C<sub>2</sub>F<sub>6</sub> (R-3) was studied in the Bethe-Salpeter equation for an X-ray absorption spectrum (on r2SCAN's bands), where its BSE-calculated cross-section σ at the first peak of the carbon K-edge NEXAFS spectrum equals 17.6 Mb.
Ba<sub>3</sub>Si<sub>4</sub>C<sub>2</sub> (I4/mcm) (element: C) was studied in the Bethe-Salpeter equation for an X-ray absorption spectrum (on r2SCAN's bands), where its BSE-calculated cross-section σ at the first peak of the carbon K-edge NEXAFS spectrum equals 3.90 Mb.